[ωB97M-V//ωB97X-D3(BJ)] gas-phase dissociative electron attachment e⁻ + MeN=CH2 → CH2NCH2⁻ + H, parent molecule: N-methylmethanimine (remark: not checked against measurements): thermochemical threshold Eth(0 K) = 3.14 eV
[LAK] KPb₂ in P6₃/mmc, no. 194, r2SCAN structure: (ρ₀λ)_a, constant mean free path = 21.6 ×10⁻¹⁶ Ω m², ρ₀λ product along c (constant mean free path approximation) = 22.9 ×10⁻¹⁶ Ω m², ρλ (constant λ, from direction-averaged σ) = 22.0 ×10⁻¹⁶ Ω m²
[HSE06] diamond cubic Si in Fd-3m, no. 227, substitutional Mn impurity, in its lowest form at each charge: lowest of the three principal elastic dipole components, charge -1, Fermi level pinned to the VBM (positive = lattice dilation) = -1.1 eV, elastic dipole tensor, middle principal component, q = -1, EF at VBM, positive if the defect expands the lattice = 5.9 eV, largest elastic dipole eigenvalue at charge -1, Fermi energy at the valence-band maximum (positive if the lattice expands) = 5.9 eV
[HSE06 on r²SCAN+rVV10 geometries] vacancy-compensated Sr-doped Pca2₁ ZrO₂, Sr on 3.12% of cation sites and vacancies on 1.56% of O sites, (111) film at +2% biaxial strain, one quasi-random Zr31SrO63 cell, uniform polarization reversal with the polar and spacer layers swapping roles (remark: not checked against measurements): polarization switching barrier = 28.3 meV per formula unit
[ωB97M-V//ωB97X-D3(BJ)] the gas-phase dissociation Hf(MeCp)Me⁻ → Hf(MeCp) + CH3⁻ (remark: not checked against measurements): energy change on dissociation at 0 K = 3.43 eV
[HSE06] monoclinic HfO2 in P21/c, interstitial C, net spin 1 μB at charge +3 and 0 μB at charge +2, in a metastable form at charge +3 (remark: one charge is never the lowest (negative U); such energies were too low in their lab check): vertical optical emission energy, conduction band to defect, charge +3 before capture = 3.28 eV
[rev-vdW-DF2//r²SCAN+rVV10] non-crystalline SiO₂ with 4.1 surface OH groups per square nanometer, tris(acetylacetonato)iridium adsorbed on a full inhibitor layer of (dimethylamino)trimethylsilane (bound by SiMe3(NMe2) + H* → SiC3H9* + C2H7N; 2.8 per nm²), less one molecule per cell,, 1.45 nm² cell (remark: not checked against measurements; one patch of a glass that a learned potential made; the slab has a lower form): molecular adsorption energy (negative if bound) = -0.69 eV
[transition-state theory on r²SCAN+rVV10] β-Si₃N₄(0001) with a mixed termination of 6.0 NH₂ nm⁻² and 6.0 NH nm⁻², etch step (*N)2(*NH)GeF + HF(g) → (*N)2GeF2···*NH2 (HF adding across the Ge-N back bond (to *NH); Ge in place of the reacting Si atom), 1.50 nm² cell (remark: this method missed its lab check on barriers; a higher saddle may lie on the way): log10 of the reaction rate per free site in s⁻¹ from the gas phase at 1 Torr and 250 °C = -0.2, log10 of the reaction rate per free site in s⁻¹ from the gas phase at 1 Torr and 600 °C = 0.8, log₁₀ of the surface reaction rate constant k (s⁻¹) from the adsorbed state at 25 °C = -4.6, log₁₀ of the surface reaction rate constant k (s⁻¹) from the adsorbed state at 250 °C = 2.7, log₁₀ of the surface reaction rate constant k (s⁻¹) from the adsorbed state at 600 °C = 6.6
[rev-vdW-DF2] CH₂CH on the (10-15) surface of ruthenium (remark: this method missed its lab check): E_f (vs. CH₄(g), H₂(g)) = 1.14 eV
[PBE0-D3(BJ)//ωB97X-D3(BJ)] gaseous ZnEt(NHtBu), name: (tert-butylamido)(ethyl)zinc (remark: not checked against measurements; the ion is at best metastable): adiabatic EA = -0.25 eV, anion VDE = 0.44 eV
[ωB97X-D3(BJ)] gaseous HiPr-amd⁺, doublet, cation of: N,N'-diisopropylacetamidine: shortest C–H bond = 1.098 Å, length of the longest C–H bond = 1.104 Å, minimum bond length d_min(C–C) = 1.502 Å, max. bond length d(C-C) = 1.538 Å, shortest C–N bond = 1.306 Å, length of the longest C–N bond = 1.481 Å
[ωB97M-V//ωB97X-D3(BJ)] electron-induced dipolar dissociation of gaseous RhOCl into O⁻ and RhCl⁺ (remark: not checked against measurements; unsure, as CCSD(T) disagrees): thermochemical threshold Eth(0 K) = 11.08 eV
[r²SCAN with semicore states] amorphous In-Ga-O with In:Ga = 3:1, In atom (bonded to 5 O at 2.08 to 2.18 Å), defect-free, quenched sample 4 (remark: such values missed their lab check, which had only other elements; a learned potential made the glass): indium-115 quadrupolar coupling C_Q = 216 MHz
[PBEsol] periclase (MgO), vacancy-mediated In diffusion on the Mg sublattice, path: the lowest for long-range travel, charge -1 (remark: not checked against measurements): activation energy for migration = 2.17 eV
[optB88-vdW//rev-vdW-DF2] reaction iPr-amd* → CH3CH(CH2)NC(CH3)NCH(CH3)CH3* + H* on Al/Ni-terminated NiAl(110), iPr-amd: N,N'-diisopropylacetamidinate (remark: the same calculation in rev-vdW-DF2 missed its lab check): intrinsic activation energy of the surface step, from the adsorbed reactant = 1.31 eV
[rev-vdW-DF2] clean (0001) facet of α-phase Al₂O₃, ordered monolayer of the carboxylic acid C19H38O2 (R-COOH → RCOO* + H*, R = octadecyl, H* on a surface anion), 3.41 molecules per nm², 2 per cell: no. of gauche bonds in tails = 0 per cell, mean number of surface anchoring bonds = 1.5 per molecule, mean molecule–substrate oxygen–aluminum bond distance = 1.84 Å